Simulation summary

[DFT-PBEsol] orthorhombic Hf4CuAu3 intermetallic [Pmm2, orthorhombic]: net magnetic moment = 0.00 μB per atom